First-principles data

We ran r2SCAN+D3(BJ) on rhombohedral Ti<sub>2</sub>ZrSe<sub>6</sub> in R-3, no. 148 (ε<sub>biax</sub> = +4.5% in the (0001) plane, all other strains zero) and found that its mean nearest-neighbour (NN) spacing is 2.610 Å, its d<sub>min</sub>(Se–first shell) is 2.598 Å and its distance from Se to its farthest first-shell neighbor is 2.706 Å.
We ran r2SCAN meta-GGA on L21 SnCo<sub>2</sub>Mn (+3% uniaxial deformation along [110], cell otherwise fixed) and found that its mean nearest-neighbour (NN) spacing is 2.574 Å, its d<sub>min</sub>(Co–first shell) is 2.572 Å and its distance from Co to its farthest first-shell neighbor is 2.634 Å.
When cubic SnSr<sub>6</sub>S<sub>8</sub> in Fm-3m, no. 225 (using the Ca<sub>6</sub>SnS<sub>8</sub> cell parameters) is calculated with r2SCAN meta-GGA, the mean nearest-neighbour (NN) spacing is 2.716 Å and the average nearest-neighbor distance at the 6-coordinate Sr site is 2.841 Å.
We ran r2SCAN meta-GGA on AlB2-type ZrB<sub>2</sub> (shear strain of +4.5% between the [0001] and [1-100] directions) and found that its mean nearest-neighbour (NN) spacing is 2.050 Å, its d<sub>min</sub>(B–first shell) is 1.828 Å and its distance from B to its farthest first-shell neighbor is 1.829 Å.
We ran r2SCAN meta-GGA on tetragonal AlHfS in P4/nmm, no. 129 (using the HfGaS cell parameters) and found that its mean nearest-neighbour (NN) spacing is 2.599 Å and its average nearest-neighbor distance at the 4-coordinate Al site is 2.517 Å.
We ran HSE06 hybrid DFT on triclinic CdMg<sub>5</sub>S<sub>2</sub>Se<sub>2</sub>Te<sub>2</sub> in P1, no. 1 (using the Mg<sub>5</sub>ZnS<sub>2</sub>Se<sub>2</sub>Te<sub>2</sub> cell parameters) and found that its mean nearest-neighbour (NN) spacing is 2.510 Å and its average nearest-neighbor distance at the 4-coordinate Cd site is 2.634 Å.
We ran r2SCAN+D3(BJ) on CdI2-type HfS<sub>2</sub> (shear strain of +2.4% between the [1-100] and [11-20] directions) and found that its mean nearest-neighbour (NN) spacing is 2.524 Å, its d<sub>min</sub>(Hf–first shell) is 2.524 Å and its distance from Hf to its farthest first-shell neighbor is 2.545 Å.
We ran DFT (PBEsol) on Nb2Se5 in C2/m and found that its mean nearest-neighbour (NN) spacing is 2.387 Å, its cell length a is 15.04 Å, its angle between the a and c axes of the conventional cell is 90.26 deg and its mean distance between the Se site and its first-shell neighbors is 2.502 Å.